1. AlCl3 adsorbed on Si(110), with one H on each top Si atom, coverage 0.80 per nm², intact: r²SCAN+rVV10 (remark: not checked against measurements; counts from the monomer, though the vapour can be largely dimers) electronic adsorption energy ΔE_ads, exothermic negative -0.66 eV
2. an O vacancy holding one H in amorphous In-Ga-Zn oxide (In:Ga:Zn = 3:2:1), mean over sites: r²SCAN + transition-state theory (remark: a learned potential made the glass; not checked against measurements; in r2SCAN it would probably ionise first at some sites) base-10 logarithm of the transition-state-theory rate (per second) for metal-bound H to hydroxyl conversion over the lowest barrier, q = +1, 100 °C -2.5, base-10 logarithm of the transition-state-theory rate (per second) for metal-bound H to hydroxyl conversion over the lowest barrier, q = +1, 250 °C 2.0, base-10 logarithm of the transition-state-theory rate (per second) for metal-bound H to hydroxyl conversion over the lowest barrier, q = +1, 400 °C 4.5
3. ScCuSi (Pnma), r2SCAN structure, axes b < a < c: LAK vF (Fermi-surface average) 3.18 ×10⁵ m/s
4. regular Si-O bond near the interface of SiO2 on Si0.75Ge0.25(001) strained to Si, 0.6 Å into the Si0.75Ge0.25 from interface 1, total charge 0, reaction: Si-O + H2O → Si-OH + H-O: HISS + transition-state theory with a kT/h prefactor (remark: one path at one site in one model; not checked against measurements) decadic logarithm of the forward rate constant in 1/s, corrected for zero-point energy, at 125 °C -6.9, decadic logarithm of the forward rate constant in 1/s, corrected for zero-point energy, at 400 °C 1.4
5. reaction 1/2 Mo3Si(s) + MoOCl4(g) → 2 MoCl2(s) + 1/2 SiO2(s) + 1/2 Mo(s): r²SCAN+rVV10//rev-vdW-DF2 (remark: this method missed its lab check, putting depositions too far uphill) ΔEel for the reaction -4.07 eV, Gibbs free energy of reaction at 200 °C and 1 bar partial pressure of each gas -2.88 eV, Gibbs free energy of reaction at 300 °C and 1 bar partial pressure of each gas -2.65 eV, Gibbs free energy of reaction at 400 °C and 1 bar partial pressure of each gas -2.42 eV
6. GaN(10-10), with one NH2 on each top Ga and one H on each top N, reaction N-H* + N-GaMe2* → (N)2GaMe* + CH4 (later ligand exchange; following N-H* + GaMe3 → N-GaMe2* + CH4; the grafted Ga is bonded to one N and one NH2 of the surface), 0.99 nm² cell: rev-vdW-DF2//r²SCAN+rVV10 (remark: r2SCAN+rVV10 missed its lab check on barriers; a lower path may exist; other bonds change too) activation energy of the reverse reaction starting from the adsorbed products 1.25 eV
7. wurtzite AlN containing 4.17 at.% iron relative to total cations, stress-free, one quasi-random Al46Fe2N48 cell, single domain: DFT-HSE06 (remark: not checked against measurements) stress-form piezoelectric constant (e33) 1.50 C m⁻², stress-form piezoelectric constant (e31) -0.59 C m⁻², stress-form piezoelectric constant (e15) -0.31 C m⁻², substrate-clamped piezoelectric coefficient (e31,f) -1.04 C m⁻²
8. amorphous In-Ga-Zn oxide (In:Ga:Zn = 4:2:3), O atom (bonded to 1 In and 2 Zn; to 1 In, 1 Ga and 2 Zn without the defect; 3.22 Å from the defect) at interstitial H (charge -1; as a hydroxyl; nearest metals Zn at 2.3 Å, Ga at 2.5 Å, Zn at 2.6 Å, In at 2.8 Å and Zn at 2.9 Å): LAK on r²SCAN geometries (remark: such values missed their lab check; a learned potential made the glass; it may ionize in a larger cell; metals trap two of the electrons, and in HSE06 such forms are almost never as stable as charge +1; includes a lasting rearrangement of the glass) C_Q(¹⁷O) 4.30 MHz